{"formula": "sodium tetrabromogallate (NaGaBr4)", "sg": "Pnma, #62", "xc": "r2SCAN+rVV10", "absolute value of eQV_zz/h at the gallium nucleus [MHz]": 7.58, "position of the highest-frequency peak in the gallium NQR spectrum [MHz]": 4.28}
{"formula": "Sc3TiNb3N8", "sg": "R-3m", "xc": "r²SCAN", "absolute value of eQV_zz/h at the titanium nucleus [MHz]": 7.92, "position of the highest-frequency peak in the titanium NQR spectrum [MHz]": 1.70, "main component Vzz of the EFG tensor at Nb [×10²¹ V/m²]": 1.88, "asymmetry parameter η of the Nb EFG tensor": 0.46, "absolute value of eQV_zz/h at the niobium nucleus [MHz]": 14.6, "position of the highest-frequency peak in the niobium NQR spectrum [MHz]": 2.39}
{"formula": "HfNbAu6", "sg": "C2/m", "xc": "r²SCAN", "absolute value of eQV_zz/h at the niobium nucleus [MHz]": 48.7, "position of the highest-frequency peak in the niobium NQR spectrum [MHz]": 8.10}
{"formula": "ZnGeAsP", "sg": "I212121, #24", "xc": "r²SCAN", "absolute value of eQV_zz/h at the germanium nucleus [MHz]": 2.85, "position of the highest-frequency peak in the germanium NQR spectrum [MHz]": 0.461, "main component Vzz of the EFG tensor at As [×10²¹ V/m²]": -18.4, "asymmetry parameter η of the As EFG tensor": 0.72, "absolute value of eQV_zz/h at the arsenic nucleus [MHz]": 139, "position of the highest-frequency peak in the arsenic NQR spectrum [MHz]": 75.1}
{"formula": "Zn2Pd9Sb", "sg": "P4/mmm, #123", "xc": "r²SCAN", "absolute value of eQV_zz/h at the antimony nucleus [MHz]": 15.9, "position of the highest-frequency peak in the antimony NQR spectrum [MHz]": 4.77}
{"formula": "Sc2ZrNi3", "sg": "Cmmm", "xc": "r²SCAN", "absolute value of eQV_zz/h at the zirconium nucleus [MHz]": 4.67, "position of the highest-frequency peak in the zirconium NQR spectrum [MHz]": 1.37}
{"formula": "La2Cu2O2TeS", "sg": "P4mm", "xc": "r²SCAN", "absolute value of eQV_zz/h at the oxygen nucleus [MHz]": 0.398, "position of the highest-frequency peak in the oxygen NQR spectrum [MHz]": 0.110, "main component Vzz of the EFG tensor at Te [×10²¹ V/m²]": 11.4, "asymmetry parameter η of the Te EFG tensor": 0.00, "main component Vzz of the EFG tensor at S [×10²¹ V/m²]": -3.61, "asymmetry parameter η of the S EFG tensor": 0.00}
{"formula": "Y16Mg3Ni4Al", "sg": "R3m", "xc": "r²SCAN", "absolute value of eQV_zz/h at the aluminum nucleus [MHz]": 0.284, "position of the highest-frequency peak in the aluminum NQR spectrum [MHz]": 0.085}